Computed values

HSE06 on r2SCAN geometries gives an In atom (neighbours O at 2.07, 2.09, 2.17, 2.18 and 2.28 Å; nearest metal Ga at 3.01 Å; 4.96 Å from the defect) at an O vacancy (charge +1; the missing O was bonded to 2 Ga and 1 Zn; nearest metals Ga at 1.7 Å, Ga at 1.9 Å, Zn at 2.3 Å, Ga at 3.6 Å and In at 3.8 Å) in amorphous InGaZnO4 with a low mass density of 4.75 g cm⁻³ (remark: not checked against measurements; a learned potential made the glass; this method's Ga and In couplings were 30 to 70% too small in two measured radicals; the isotropic part lacks core polarization; this form is never the stable one in HSE06) an isotropic hyperfine constant A_iso of ¹¹⁵In of 116 MHz, a smallest-magnitude principal value of the ¹¹⁵In hyperfine tensor of 114 MHz, an intermediate-magnitude principal value of the ¹¹⁵In hyperfine tensor of 114 MHz and a largest-magnitude principal value of the ¹¹⁵In hyperfine tensor of 120 MHz.